According to r²SCAN, Sc₃CuSn₃ (C2/m) has an elastic constant C25 of 0.0 GPa and an elastic constant C35 of 1.6 GPa. At the r²SCAN level, La₆AuIn₅ (Immm) shows an electric field gradient Vzz at Au of 2.52 ×10²¹ V/m², a η of the EFG at Au of 0.27, an Au quadrupolar coupling constant CQ (absolute value) of 33.3 MHz and a highest Au NQR frequency of 16.9 MHz. At the r²SCAN with spin–orbit coupling level, Fe3NiP8 (P2/m) shows an anisotropy constant K of 0.011 MJ/m³ and a magnetic anisotropy energy (MAE) of 0.0054 meV per magnetic atom. According to r²SCAN with spin–orbit coupling, La₂CoPt₃As₄ (P4̄m2) has a m_orb(La) for M ∥ c of -0.006 μB, a La orbital magnetic moment (spin quantization axis along a) of -0.006 μB and a Co orbital magnetic moment (spin quantization axis along a) of 0.045 μB. At the r²SCAN level, Sr2YbReO6 (Fm-3m) shows a density of states at the Fermi level of 0.51 per eV per atom. According to r²SCAN, Zr3Au2Zn9 (Immm) has an electric field gradient Vzz at Au of -14.3 ×10²¹ V/m², a η of the EFG at Au of 0.16, an Au quadrupolar coupling constant CQ (absolute value) of 189 MHz and a highest Au NQR frequency of 94.8 MHz. According to r²SCAN+rVV10 with HSE06 band edges, interstitial selenium in Cd₄SeS₃ (R3m) has a trap level Et − Ev (2+/+) of 0.06 eV, a trap depth Ec − Et (2+/+) of 1.66 eV, a trap level Et − Ev (+/0) of 0.21 eV and a trap depth Ec − Et (+/0) of 1.50 eV. According to r²SCAN, Sr₃Pd₃Au (C2/m) has an electric field gradient Vzz at Au of 26.7 ×10²¹ V/m², a η of the EFG at Au of 0.21, an Au quadrupolar coupling constant CQ (absolute value) of 354 MHz and a highest Au NQR frequency of 178 MHz. According to r²SCAN+rVV10, Sr₃Au₂Zn₂Sb₄ (P3̄m1) has an electric field gradient Vzz at Au of 41.3 ×10²¹ V/m², a η of the EFG at Au of 0.00, an Au quadrupolar coupling constant CQ (absolute value) of 547 MHz and a highest Au NQR frequency of 273 MHz. At the r²SCAN+rVV10 with HSE06 band edges level, interstitial strontium in SrCa₂Te₃ (Immm) (in the growth that favours it most) (remark: further charges may be stable) shows a formation energy with the Fermi level at midgap of 1.54 eV. According to r²SCAN, CsAg2Hg2F7 (I4/mmm) has an electric field gradient Vzz at Hg of -6.04 ×10²¹ V/m², a η of the EFG at Hg of 0.00, a Hg quadrupolar coupling constant CQ (absolute value) of 56.5 MHz and a highest Hg NQR frequency of 28.3 MHz. At the r²SCAN level, amorphous Co₈₈Nb₁₂ (remark: a learned potential made the glass; the density missed its lab check) shows an elastic modulus (E) of 137.857 GPa, a mean coordination by solid-angle shells of 12.640 and a mean bond length by solid-angle shells of 2.562 Å.